Simulation summary

crystal & symmetry & theory & relative energy vs. the C2 polymorph [meV/atom] \\
\hline
α-cristobalite SiO2 & P41212 & GGA-PBE & -38.20 \\